Calculated properties

1. dolomite-type MgSn(BO₃)₂: r2SCAN with the gap of HSE06, with independent particles highest principal refractive index n_max (λ → ∞) 1.76, WDD single-effective-oscillator energy Eo 12.4 eV
2. Ga₂Al₃B₃O₁₂ (P2₁/c, No. 14): r2SCAN with the gap of HSE06, with independent particles highest principal refractive index n_max (λ → ∞) 1.73, WDD single-effective-oscillator energy Eo 14.4 eV
3. LaY₃O₆ (Ia3̄, No. 206): r2SCAN with the gap of HSE06, with independent particles highest principal refractive index n_max (λ → ∞) 1.91, WDD single-effective-oscillator energy Eo 10.1 eV
4. calcite-type AlBO₃ (R3̄c, No. 167): r2SCAN with the gap of HSE06, with independent particles highest principal refractive index n_max (λ → ∞) 1.73, WDD single-effective-oscillator energy Eo 14.8 eV
5. NaSiB₆ (Imma, No. 74): r2SCAN+rVV10 with the gap of HSE06, with independent particles highest principal refractive index n_max (λ → ∞) 2.75, WDD single-effective-oscillator energy Eo 6.4 eV
6. SrCaSn₂O₆ (Pmmn, No. 59): r2SCAN with the gap of HSE06, with independent particles highest principal refractive index n_max (λ → ∞) 1.95, WDD single-effective-oscillator energy Eo 10.0 eV
7. Ba2TiO4 (P21/c): r2SCAN with the gap of HSE06, with independent particles highest principal refractive index n_max (λ → ∞) 1.93, WDD single-effective-oscillator energy Eo 9.6 eV
8. Li₂Mg₂S₃ (R3̄m, No. 166): r2SCAN with the gap of HSE06, with independent particles highest principal refractive index n_max (λ → ∞) 2.16, WDD single-effective-oscillator energy Eo 7.9 eV
9. LiLuTi₂O₆ (Pnma, No. 62): r2SCAN with the gap of HSE06, with independent particles highest principal refractive index n_max (λ → ∞) 2.28, WDD single-effective-oscillator energy Eo 7.7 eV
10. LiIn₄AlS₈ (F4̄3m, No. 216): r2SCAN with the gap of HSE06, with independent particles highest principal refractive index n_max (λ → ∞) 2.46, WDD single-effective-oscillator energy Eo 6.1 eV
11. NaGeB₆ (Imma, No. 74): r2SCAN with the gap of HSE06, with independent particles highest principal refractive index n_max (λ → ∞) 2.79, WDD single-effective-oscillator energy Eo 6.2 eV
12. Hf3Zr4GeO16 (P1): r2SCAN with the gap of HSE06, with independent particles highest principal refractive index n_max (λ → ∞) 2.10, WDD single-effective-oscillator energy Eo 10.1 eV
13. SrThTa2O8 (C2): r2SCAN with the gap of HSE06, with independent particles highest principal refractive index n_max (λ → ∞) 2.07, WDD single-effective-oscillator energy Eo 9.6 eV
14. MgBe₂AlN₃ (R3m, No. 160): r2SCAN with the gap of HSE06, with independent particles highest principal refractive index n_max (λ → ∞) 2.12, WDD single-effective-oscillator energy Eo 10.5 eV
15. Y₂MgZrS₆ (P2₁/c, No. 14): r2SCAN+rVV10 with the gap of HSE06, with independent particles highest principal refractive index n_max (λ → ∞) 2.68, WDD single-effective-oscillator energy Eo 5.3 eV
16. LuBeScHfO₆ (P2₁, No. 4): r2SCAN with the gap of HSE06, with independent particles highest principal refractive index n_max (λ → ∞) 1.98, WDD single-effective-oscillator energy Eo 10.5 eV
17. AlSiS₃ (P1̄, No. 2): r2SCAN with the gap of HSE06, with independent particles highest principal refractive index n_max (λ → ∞) 2.36, WDD single-effective-oscillator energy Eo 6.9 eV
18. Ca6N3IBr2 (P-3m1): r2SCAN with the gap of HSE06, with independent particles highest principal refractive index n_max (λ → ∞) 2.16, WDD single-effective-oscillator energy Eo 6.8 eV
19. BaS₂ (P6₃/mmc, No. 194): r2SCAN with the gap of HSE06, with independent particles highest principal refractive index n_max (λ → ∞) 2.17, WDD single-effective-oscillator energy Eo 6.3 eV
20. La₃ScO₆ (R3̄, No. 148): r2SCAN with the gap of HSE06, with independent particles highest principal refractive index n_max (λ → ∞) 1.97, WDD single-effective-oscillator energy Eo 9.8 eV
21. AgAlP₂S₆ (Pbca, No. 61): r2SCAN with the gap of HSE06, with independent particles highest principal refractive index n_max (λ → ∞) 2.42, WDD single-effective-oscillator energy Eo 6.6 eV
22. BeSn(BO3)2 (R-3): r2SCAN with the gap of HSE06, with independent particles highest principal refractive index n_max (λ → ∞) 1.84, WDD single-effective-oscillator energy Eo 12.3 eV
23. Sr₃Ca₂YAlSn₅O₁₈ (P2₁/m, No. 11): r2SCAN with the gap of HSE06, with independent particles highest principal refractive index n_max (λ → ∞) 1.95, WDD single-effective-oscillator energy Eo 10.3 eV
24. BeSi3B21P3 (Pm): r2SCAN with the gap of HSE06, with independent particles highest principal refractive index n_max (λ → ∞) 2.87, WDD single-effective-oscillator energy Eo 6.4 eV